Simulation summary

Compound; Symmetry; Method; Calculated Eg^dir [eV]; Calculated band gap in the presence of spin-orbit coupling [eV]
ordered Sc₀.₅In₀.₅N; Pna2₁, #33; HSE06; 3.35; 3.06